Computed values

Formula, Symmetry, System, Method, Remark, Result
"OH-covered monoclinic HfO2(-111) (2.3 terminal OH nm⁻², 2.3 bridging OH nm⁻²)", -, "band of the bend of OH bonded to two Hf (the lower in wavenumber of 2 such; 2 modes per cell) at the reacting site before the step O-H* + MoO2Cl2 → O-MoO2Cl* + HCl, cell area 1.3 nm²", r2SCAN+rVV10, such values missed their lab check in r2SCAN+rVV10, ω_harm (intensity-weighted mean) 936 cm⁻¹; ν̃_harm with H replaced by ²H 679 cm⁻¹
alpha-quartz silicon(IV) oxide, "P3221, No. 154", "nearest-neighbor F_O–B_Si pair, charge 0, C1 symmetry, local vibrational mode: the 3rd highest of 5, in a phonon gap", HSE06 at r2SCAN's lattice, "its lab check passed, but had no case like this", harmonic wavenumber 944 cm⁻¹
wurtzite aluminium nitride, -, "nearest-neighbor v_Al–Si_Al pair, charge -1, C1 symmetry, local vibrational mode: the only one, mainly a stretch of N-Si", r²SCAN, -, harmonic wavenumber 977 cm⁻¹; harmonic frequency with the defect's ²⁸Si replaced by ³⁰Si 970 cm⁻¹; harmonic wavenumber after ¹⁴N → ¹⁵N isotope substitution at an N site 1.68 Å from the defect Si atom 955 cm⁻¹
diamond cubic elemental silicon, "Fd-3m, No. 227", "nearest-neighbor O_i–Au_Si pair, charge +1, Cs symmetry, local vibrational mode: the 2nd highest of 2, mostly of atoms other than the defect's O", HSE06 at r2SCAN's lattice, -, "harmonic vibrational frequency (64-site supercell, single k-point) 608 cm⁻¹"
H-terminated Ge(110) (apart from the reaction site), -, "band of the Ge-H stretch of GeH bonded to three Ge (2 modes per cell) at the reacting site before the step Si2H6(g) → Si2H5* + H* (at two bonded surface atoms (bare Ge and bare Ge)), cell area 1.4 nm²", r2SCAN+rVV10, -, ω_harm (intensity-weighted mean) 2033 cm⁻¹; band position with Morse anharmonic correction 1952 cm⁻¹; ν̃_harm with H replaced by ²H 1447 cm⁻¹
2H-MoS2, P63/mmc, "interstitial H, 2H polytype, at the measured lattice, charge +1, C3v symmetry, local vibrational mode: the highest of 2, mainly a stretch of S-H", HSE06, -, harmonic wavenumber 2495 cm⁻¹
H-terminated Si0.5Ge0.5(100)-(2×1) (one H per dimer atom), -, "band of the torsion of CH3 bonded to N (mixed with the skeletal bend at Hf bonded to three N and Si; motion of the slab's own bonds; 4 modes per cell) at the reacting site after the step Si-H* + Hf(NMe2)4 → Si-Hf(NMe2)3* + HNMe2, cell area 1.2 nm²", rev-vdW-DF2, one random arrangement of the alloy; the product may have lower forms, ω_harm (intensity-weighted mean) 304 cm⁻¹
4H-SiC, P63mc, "C on Si's site next to interstitial H, 4H polytype, charge -1, Cs symmetry, local vibrational mode: the 2nd highest of 3, a bend or wag of H across its bond to C", HSE06 at r2SCAN's lattice, -, harmonic wavenumber 1374 cm⁻¹
wurtzite GaN, P63mc, "Al on Ga's site next to interstitial H, charge -1, Cs symmetry, local vibrational mode: the 3rd highest of 6", RPBE at r2SCAN's lattice, -, harmonic wavenumber 1247 cm⁻¹
hydroxylated alpha-Al2O3 (0001) carrying 15.3 × 10¹⁴ bridging OH/cm², -, "band of the bend of OH bonded to two Al (the 3rd highest in wavenumber of 3 such; 2 modes per cell) at the reacting site before the step O-H* + O-HfCl3* → (O)2HfCl2* + HCl (earlier: HfCl4 binds at O-H and loses Cl as HCl), cell area 1.4 nm²", rev-vdW-DF2, "such values missed their lab check in r2SCAN+rVV10; less sure, as it couples to atoms that were held", ω_harm (intensity-weighted mean) 773 cm⁻¹
beta-trisilicon tetranitride, -, "nearest-neighbor Si_N–Ge_Si pair, charge +3, Cs symmetry, local vibrational mode: the 4th highest of 4, mostly of atoms other than the defect's Si, in a phonon gap", r²SCAN, "its lab check passed, but had no case like this; may lie within the host's longitudinal optical band", harmonic wavenumber 758 cm⁻¹; harmonic frequency with the defect's ²⁸Si replaced by ³⁰Si 757 cm⁻¹
gaseous YHCl2, -, name: dichlorohydridoyttrium, ωB97X-D3(BJ), -, "harmonic frequency ω_1 (of 6 modes, lowest first) 79 cm⁻¹; harmonic frequency ω_2 (of 6 modes, lowest first) 92 cm⁻¹; harmonic frequency ω_3 (of 6 modes, lowest first) 354 cm⁻¹; harmonic frequency ω_4 (of 6 modes, lowest first) 355 cm⁻¹; harmonic frequency ω_5 (of 6 modes, lowest first) 482 cm⁻¹; harmonic frequency ω_6 (of 6 modes, lowest first) 1517 cm⁻¹"
gaseous CoOBr2⁻, -, "quintet, anion of: dibromooxocobalt", ωB97X-D3(BJ), -, "harmonic frequency ω_1 (of 6 modes, lowest first) 68 cm⁻¹; harmonic frequency ω_2 (of 6 modes, lowest first) 126 cm⁻¹; harmonic frequency ω_3 (of 6 modes, lowest first) 144 cm⁻¹; harmonic frequency ω_4 (of 6 modes, lowest first) 220 cm⁻¹; harmonic frequency ω_5 (of 6 modes, lowest first) 278 cm⁻¹; harmonic frequency ω_6 (of 6 modes, lowest first) 896 cm⁻¹"